Computed values

formula  symmetry  system  method  result
AlSe3Si  P-31m, no. 162  -  HSE06+D3  mean phonon thermal conductivity κph at 300 K for isotopically pure material (Boltzmann transport, HSE06) 10.10 W/mK
aluminum arsenite  R-3, no. 148  temperature: 300  HSE06+D3  mean phonon thermal conductivity κph at 300 K for isotopically pure material (Boltzmann transport, HSE06) 37.44 W/mK; τ_4ph⁻¹/τ_tot⁻¹ for heat-carrying phonons at T = 300 K (HSE06, Boltzmann equation) 2.0 %; phonon mean free path at 50% cumulative lattice thermal conductivity at 300 K (BTE, HSE06) 158.5 nm